Simulation summary

## surface-bound N(CH3)3 on the mixed Al/Rh-terminated (110) plane of RhAl, in-plane cell area 1.01 nm²
rev-vdW-DF2 results
Φ(θ = 1.0 nm⁻²): 3.91 eV
average net Bader charge on each adsorbate at 1.0 nm^-2: -0.09 e
Φ(θ = 2.0 nm⁻²): 3.21 eV
average net Bader charge on each adsorbate at 2.0 nm^-2: -0.11 e
Φ(θ = 3.0 nm⁻²): 2.96 eV
average net Bader charge on each adsorbate at 3.0 nm^-2: -0.08 e

## clean (101) facet of anatase-phase TiO2, ordered monolayer of the phosphonic acid C18H39O3P (R-PO(OH)2 → RPO3H* + H*, R = octadecyl, H* on a surface anion), molecules packed at 2.58 per nm², 1 to a cell
optB88-vdW on rev-vdW-DF2 geometries results
remark: this kind of calculation missed its lab check; such changes were mostly too negative
work function shift ΔΦ on coating (vacuum-level step, excluding band bending): -1.34 eV